Within BEEF-vdW, Sc3FeGa3Sn2 (space group P-62m, hexagonal) (remark: doubtful: it includes the strain energy of another functional's geometry) is found to have an E_form of -0.4 eV/atom.
V2NbTa2C5 (space group I4/mmm, tetragonal) was studied in r2SCAN+SOC, where its E_form equals -0.6 eV/atom.
Within WC, ordered Mg0.5Zn0.5S0.75Se0.25 (space group Amm2, orthorhombic) is found to have an E_form of -1.1 eV/atom.
Hf4C3N (space group P4/mmm, tetragonal) was studied in hybrid DFT (HSE06) (remark: doubtful: it includes the strain energy of another functional's geometry), where its E_form equals -1.3 eV/atom.
MnNb2S6 (space group C2/m, monoclinic) was studied in DFT (r2SCAN) (remark: not the ground state; doubtful: it includes the strain energy of another functional's geometry), where its E_form equals -1.0 eV/atom.
BaAuZnGa2 (space group I-4m2, tetragonal) was studied in N12 (remark: doubtful: it includes the strain energy of another functional's geometry), where its E_form equals -0.4 eV/atom.
Within hybrid DFT (HSE06), La3MnGaS7 (space group P63) (remark: not the ground state) is found to have an E_form of -1.9 eV/atom.
Within DFT (PBEsol), CdIrSn2 (space group Cmcm) is found to have an E_form of -0.2 eV/atom.
HfCrP (space group P-62m, hexagonal) was studied in DFT (r2SCAN) (remark: doubtful: it includes the strain energy of another functional's geometry), where its E_form equals -0.9 eV/atom.
Within hybrid DFT (HSE06), CaIrAl3Ga3 (space group P4mm) (remark: doubtful: it includes the strain energy of another functional's geometry) is found to have an E_form of -0.5 eV/atom.
A sheet of 6H-PbI2 (space group P3m1) (1 layer) was studied in MACE-MPA-0+D3(BJ) (machine-learned potential), where its E_form equals -0.9 eV/atom.
Within PET-OMat-S (machine-learned potential), Pd3CuGa2 (space group P4/mmm, tetragonal) is found to have an E_form of -0.5 eV/atom.